According to PBE, Rb2CuSb (space group Cmcm) has an energy of formation of -0.29 eV/atom.